Simulation summary

compound	system	functional	remark	result
amorphous InGaZnO4	O atom (bonded to 3 In; to 4 In without the defect; 2.78 Å from the defect) at interstitial H (charge -1; as a hydroxyl; nearest metals Ga at 2.3 Å, Ga at 2.5 Å, Zn at 2.8 Å, In at 2.9 Å and In at 3.0 Å)	r2SCAN	such values missed their lab check; a learned potential made the glass; it may ionize in a larger cell; metals trap two of the electrons, and in HSE06 such forms are almost never as stable as charge +1; includes a lasting rearrangement of the glass	¹⁷O QCC (C_Q) 4.14 MHz; EFG asymmetry parameter η 0.13
amorphous In-Ga-Zn oxide (In:Ga:Zn = 2:1:1)	O atom (bonded to 1 In and 3 Zn; 1.99 Å from the defect) at interstitial H (charge -1; as a hydroxyl; nearest metals In at 2.6 Å, Zn at 2.6 Å, In at 2.6 Å, In at 2.6 Å and Zn at 2.7 Å)	r2SCAN	such values missed their lab check; a learned potential made the glass; it may ionize in a larger cell; metals trap two of the electrons, and in HSE06 such forms are almost never as stable as charge +1	¹⁷O QCC (C_Q) -2.51 MHz; EFG asymmetry parameter η 0.08
amorphous In-Ga-Zn oxide (In:Ga:Zn = 3:1:2)	O atom (bonded to 2 In and 1 Ga; 2.90 Å from the defect) at an O vacancy holding one H (charge +1; as H on metal; the missing O was bonded to 1 In, 1 Ga and 2 Zn; nearest metals Ga at 1.7 Å, In at 2.2 Å, Zn at 2.9 Å, Zn at 3.0 Å and Zn at 3.0 Å)	LAK on r²SCAN geometries	such values missed their lab check; a learned potential made the glass; includes a lasting rearrangement of the glass	¹⁷O QCC (C_Q) 5.34 MHz
amorphous In-Ga mixed oxide with a molar In-to-Ga ratio of 1:1	O atom (bonded to 2 In and 1 Ga at 1.88 to 2.14 Å), quenched, defect-free, sample ID 3	HSE06 on r²SCAN geometries	such values missed their lab check; a learned potential made the glass	¹⁷O QCC (C_Q) 5.89 MHz